Calculated properties

- MgTlO6Br (P-31c): r2SCAN meta-GGA E − E(P312 ordering) -17.74 meV/atom